Simulation summary

With DFT (r2SCAN), we obtain for Y₅CSe₄ (space group I4/mmm) a volume of 23 Å³/atom.
With r²SCAN+rVV10, we obtain for C₂₃H₂₇BrO₄ (space group P1) a volume of 9 Å³/atom.
With DFT (r2SCAN), we obtain for V₄Ta₂C₃S₃ (space group C2/c) a volume of 12 Å³/atom.
With r²SCAN+U, we obtain for Fe₃Na₂Cl₈ (space group R3̄) a volume of 23 Å³/atom.
Calculations on NiTi₃O (space group Cmcm) with DFT (r2SCAN) yield a volume of 13 Å³/atom.
With DFT (r2SCAN), we obtain for InCu₂Y₃ (space group P4/mmm) a volume of 23 Å³/atom.
With DFT (r2SCAN), we obtain for Np₂AcCs₃O₉ (space group P3̄m1) a volume of 18 Å³/atom.
Calculations on NiZnO₂ (space group R3̄m) with r²SCAN+U yield a volume of 9 Å³/atom.
With DFT (r2SCAN), we obtain for SnMgSiO₅ (space group C2/c) a volume of 11 Å³/atom.
Calculations on GdBaNa₂F₈ (space group I4̄m2) with DFT (r2SCAN) yield a volume of 15 Å³/atom.
Calculations on ordered ZnIn₀.₅Ga₀.₅ (space group Cmcm) with DFT (r2SCAN) yield a volume of 18 Å³/atom.
With r²SCAN+rVV10, we obtain for C5H3ClN6Pd (space group C2/c) a volume of 11 Å³/atom.
With DFT (r2SCAN), we obtain for Hg₂BaF₆ (space group P3̄1m) a volume of 19 Å³/atom.
Calculations on Al₂Fe₃Si (space group P6₃/mmc) with DFT (r2SCAN) yield a volume of 12 Å³/atom.
With r²SCAN+rVV10, we obtain for KBaAuS2 (space group P2/c) a volume of 29 Å³/atom.
With r²SCAN+U, we obtain for FeCu₂Li₃O₆ (space group C2/m) a volume of 9 Å³/atom.